## Ni2PtMn (space group #123)
MACE-MPA-0 (machine-learned potential) results
lowest optical phonon at the zone centre (negative if imaginary): 156.2 cm⁻¹

## Pt4CuAl3 (space group #123), cell parameters taken from Ni4CuAl3
DFT (LDA) results
computed band gap: 0.00 eV

## AgAlSiSe4 (space group #82), [001] axis strained by +2%, remaining dimensions unchanged
DFT-PBEsol results
energy relative to the unstrained cell: 1.630 meV/atom
uniaxial stress, positive in tension: 1.092 GPa

## beta-NbH
PET-MAD-S 1.6 (machine-learned potential) results
volume: 10.4 Å³ per atom